Computed values

* BeHg3S4 in P-43m, +2.4% biaxial strain in the (001) plane: r²SCAN CBM effective mass 0.11 m_0
* monoclinic BiCrI6 in C2: LDA (VWN) CBM effective mass 1.44 m_0